| Formula | Symmetry | System | Method | Remark | Result |
|---|---|---|---|---|---|
| Zr3Fe2Si4 | C2/m | (010) surface, d_slab = 5.8 Å | DFT-r2SCAN | - | surface energy 1.93 J/m² |
| Zn2IrTi | F-43m | (110) surface, d_slab = 10.8 Å | DFT-HSE06 | doubtful: the cell's symmetry or starting geometry may have kept it from a lower structure | density of states within about 0.2 eV of the Fermi level 0.458 states/eV per atom |
| Zr3Ni | Cmcm | - | HSEsol | - | theoretical band gap 0.00 eV |
| Al3ZnSc2 | P63/mmc | (10-10) surface, d_slab = 13.8 Å | HISS | - | work function 3.61 eV |
| TiZrHf2S8 | P3m1 | neutral vacant S site (site 6 of 8), 36-atom supercell, referenced to the pure elements | rVV10 | - | defect formation energy 1.69 eV |
| LiO8 | P-1 | Be-for-Li substitution, 1 of 4 replaced | rVV10 | doubtful: a missing or small moment may come from starting with too little spin, or none | density of states within about 0.4 eV of the Fermi level 0.330 states/eV per atom |
| CuBaSb | P63/mmc | - | PET-OMat-S (machine-learned potential) | - | volume 29.6 Å³ per atom |
| Y3CoAl3Si2 | P31m | neutral Co-on-Si antisite, 27-atom cell, from the pure elements | DFT-HSE06 | doubtful: it includes the strain energy of another functional's geometry | defect formation energy 2.33 eV |
| ZnCd2MgTe4 | Pmm2 | neutral vacant Mg site, supercell of 32 atoms | DSH | - | theoretical gap between filled and empty levels 0.000 eV |
| Ti2Te3 | C2/m | (010) surface, d_slab = 7.5 Å | HSE12s | - | theoretical band gap 0.76 eV |
| Ir3HfCa2 | P63/mmc | (10-10) surface, d_slab = 4.9 Å | DFT-PBEsol | - | density of states within about 0.2 eV of the Fermi level 0.795 states/eV per atom |
| Zn4Cu3PdLa2 | P-4m2 | Au-for-Cu substitution (5-fold site), 1 of 12 replaced | PET-OMat-S (machine-learned potential) | - | substitution energy -0.84 eV |